First-principles data

* Zn atom inserted into amorphous AlN, defect charge 0, ensemble average over cells: PBEsol on r2SCAN geometries (remark: not checked against measurements; a learned potential made the glass; a lower path may be missing; charge or spin leaves the guest in some cells) barrier to migrate 10 Å from its lowest site 2.88 eV
* gaseous Sc(guan)3, guan: N,N'-diisopropyl-2-dimethylamidoguanidinato: PBE0-D3(BJ) dipole moment 0.00 D, HOMO energy -5.44 eV, computed HOMO-LUMO gap 5.20 eV, zero-point energy 2286.6 kJ/mol, standard entropy at 298 K 1073 J/(mol K), harmonic wavenumber of the strongest infrared band 1562 cm-1